Simulation summary

We ran HSE06 ΔSCF on r²SCAN+rVV10 geometries on a C atom (bonded to O and Mo; C-O 1.14 Å, C-Mo 2.06 Å; one of 2 alike) of intact adsorbed Mo(CO)6 on AlN(10-10) (clean surface) (at a coverage of 1.08/nm²) (remark: its lab check passed, but had no case like this; a bond of the surface opens) and found that its core-level C 1s binding energy (from the vacuum level of the adsorbate-free surface, calibrated to one measured line) is 291.04 eV.

We ran r²SCAN ΔSCF on r²SCAN+rVV10 geometries on a C atom (in a molecule with no bond to the surface; bonded to 3 H and Hf) of intact adsorbed Hf(MeCp)2Me(OMe) on α-cristobalite SiO2(101) with OSiMe3 and OH coverages of 2.4 and 2.4 nm⁻² (at a coverage of 0.61/nm²) (remark: its lab check passed, but had no case like this; one of several forms of this termination) and found that its core-level C 1s binding energy (from the vacuum level of the adsorbate-free surface, calibrated to one measured line) is 287.47 eV.

We ran RPBE ΔSCF on r²SCAN+rVV10 geometries on a C atom (in CH3N; bonded to 3 H and N) of the adsorbed product of the step NMe2* → NMe* + CH3* (earlier: NMe2 is adsorbed alone) on bare (0001)-oriented cobalt surface (at a coverage of 1.19/nm²) (remark: its lab check passed, but had no case like this; the product may have lower forms) and found that its core-level C 1s binding energy (from the Fermi level, calibrated to one measured line) is 285.15 eV.

When a C atom (bonded to 3 F and C) of intact adsorbed CF3COOH on fluorinated monoclinic HfO2(-111), with 18.3 F per nm² (coverage 0.76 per nm²) is calculated with r²SCAN ΔSCF on r²SCAN+rVV10 geometries (remark: its lab check passed, but had no case like this; the surface is metastable, as it has a lower form; a bond of the surface opens), the core-level C 1s binding energy (from the vacuum level of the adsorbate-free surface, calibrated to one measured line) is 299.05 eV.